First-principles data

Calculations on Sn₅Ge₅Si₆ [Cm, monoclinic] with WC (remark: doubtful: it includes the strain energy of another functional's geometry) yield a ΔE_f of 0.1 eV atom⁻¹. Calculations on Cd2Zn2S3Se [P3m1] with PBE0@PBE yield a calculated minimum direct band gap of 2.948 eV.